{"formula": "Al1 Cr4", "sg": "C2/m, #12", "xc": "SCAN", "density of states within about 0.4 eV of the Fermi level [states/eV per atom]": 0.624}
{"formula": "SnGeMoSiO6", "sg": "R3", "xc": "r2SCAN+rVV10", "density of states within about 0.4 eV of the Fermi level [states/eV per atom]": 0.291, "spin polarisation near the Fermi level [%]": 100, "highest zone-centre vibration of the computed cell [cm⁻¹]": 708.6, "largest spin moment on one atom [μB]": 1.263}
{"formula": "Al1 Cu1 Hf1 Ni1", "sg": "Imm2, #44", "xc": "N12", "density of states within about 0.4 eV of the Fermi level [states/eV per atom]": 0.432}
{"formula": "In2 Sb1", "sg": "P6_3/mmc, #194", "xc": "rev-vdW-DF2", "density of states within about 0.4 eV of the Fermi level [states/eV per atom]": 0.414}
{"formula": "Fe1 Nb1 Ti2 V2", "sg": "C2/m, #12", "xc": "revTPSS", "density of states within about 0.4 eV of the Fermi level [states/eV per atom]": 0.995}
{"formula": "Al8 Pd3 Pt1", "sg": "Pm-3m, #221", "xc": "SCAN+rVV10", "remark": "doubtful", "density of states within about 0.4 eV of the Fermi level [states/eV per atom]": 0.312}
{"formula": "Mg5CdZn4Sn2", "sg": "I4/mmm", "xc": "PBEsol", "density of states within about 0.4 eV of the Fermi level [states/eV per atom]": 0.366, "highest zone-centre vibration of the computed cell [cm⁻¹]": 250.8}
{"formula": "Al1 La6 Sn1 Zn4", "sg": "I4/mmm, #139", "xc": "r2SCAN+SOC", "density of states within about 0.4 eV of the Fermi level [states/eV per atom]": 0.806}